First-principles data

C$_{10}$H$_{16}$BrN$_3$ in Cc, no. 9; HSE06 hybrid DFT; theoretical least direct gap 5.59 eV; theoretical band gap with spin-orbit coupling 5.55 eV